First-principles data

compound & space group & case & functional & result \\
\hline
Sr₂H₃I & P3̄m1, No. 164 & - & DFT-PBE & mh* (harmonic average over directions) 0.333 m_0 \\
TlLaSSe & R3m, No. 160 & - & revPBE & mh* (harmonic average over directions) 0.420 m_0 \\
GaAlAsP & Cm & - & DFT-PBEsol & mh* (harmonic average over directions) 0.225 m_0 \\
AgLiH₂ & R3̄m, No. 166 & - & DFT-PBEsol & mh* (harmonic average over directions) 0.121 m_0; VRH shear modulus G 19.63 GPa; E_VRH 50.63 GPa; elastic modulus C11 71.93 GPa; elastic modulus C12 24.40 GPa \\
Al₂AsSb & P4̄m2, No. 115 & - & RPBE+D3 & mh* (harmonic average over directions) 0.195 m_0; VRH shear modulus G 34.16 GPa; E_VRH 86.24 GPa; elastic modulus C11 113.0 GPa; elastic modulus C12 23.22 GPa \\
GaInN₂ & Pmn2₁, No. 31 & -1% biaxial strain parallel to (001) & DFT-PBE & mh* (harmonic average over directions) 0.143 m_0; E(ε) − E(0) 2.787 meV/atom; mean biaxial stress (tension positive) -3.159 GPa \\
AlGaO₃ & I4/mcm, No. 140 & - & DFT-PBE & mh* (harmonic average over directions) 1.269 m_0 \\
Bi₄O₄TeSe & Cmmm, No. 65 & - & DFT (r2SCAN) & mh* (harmonic average over directions) 0.431 m_0 \\